formula  method  RPBE adsorption energy of H [eV]  RPBE adsorption energy of N [eV]  hydrogen adsorption energy minus nitrogen adsorption energy calculated with the RPBE functional [eV]
full-Heusler MnCo2Ge (110) surface  RPBE  -0.74  -0.76  0.01